We ran r²SCAN+rVV10 on the reaction [C4H7O]* + MoCl5 → Cl* + [C4H7O]MoCl4* at a full inhibitor layer of butanal (bound by butanal → C4H7O* + ½ H2; 6.1 per nm²), less one molecule per cell, on bare cobalt(0001) (1.47 nm² cell) (remark: the reference layer relaxed to a lower form) and found that its qB(reacting Co, TS) from Bader charge analysis is 0.18 e, its qB(reacting O, TS) from Bader charge analysis is -1.20 e, its qB(reacting Mo, TS) from Bader charge analysis is 1.78 e and its qB(reacting Cl, TS) from Bader charge analysis is -0.57 e.